{"formula": "monoclinic YCuSnS3", "sg": "P2_1/m, #11", "xc": "hybrid DFT (HSE06)", "smallest first-neighbour distance of tin [angstrom]": 2.679, "largest Sn–ligand distance in the first coordination shell [angstrom]": 2.691}
{"formula": "monoclinic Sn4GeSiC2", "sg": "Pm, #6", "xc": "DFT (r2SCAN)", "smallest first-neighbour distance of tin [angstrom]": 2.248, "largest Sn–ligand distance in the first coordination shell [angstrom]": 2.872}
{"formula": "Ti3Sn2N5", "sg": "C2/m", "xc": "DFT (r2SCAN)", "smallest first-neighbour distance of tin [angstrom]": 2.110, "largest Sn–ligand distance in the first coordination shell [angstrom]": 2.318}
{"formula": "monoclinic C14H14I6Sn", "sg": "Cc, #9", "xc": "DFT (r2SCAN)", "smallest first-neighbour distance of tin [angstrom]": 2.843, "largest Sn–ligand distance in the first coordination shell [angstrom]": 2.933}
{"formula": "Cd2Sn2SiO8", "sg": "C2/m", "xc": "DFT (r2SCAN)", "smallest first-neighbour distance of tin [angstrom]": 1.970, "largest Sn–ligand distance in the first coordination shell [angstrom]": 2.274}